C substituting for O, with H added, near the a-SiO2/a-InGaZnO4 interface, in the amorphous InGaZnO4, 1.7 Å away from interface 1 / DFT (r2SCAN) (remark: one site in one model; includes a wider rearrangement of the stack; an unsure charge correction; its depth differs with its charge; the passivant doesn't stay bonded at the defect; a nearby site is lower; a lower state of another sort isn't counted; not checked against measurements) / EB, positive when bound, relative to interstitial H 6.0 Å deep in amorphous InGaZnO4, EF = E_VBM of amorphous InGaZnO4: -0.26 eV / binding energy (positive if bound) relative to interstitial H 6.0 Å into the amorphous InGaZnO4, Fermi level at mid-gap of amorphous InGaZnO4: -0.26 eV / binding energy relative to interstitial H 6.0 Å into amorphous InGaZnO4, bound positive, Fermi level at the amorphous InGaZnO4 conduction band edge: -0.26 eV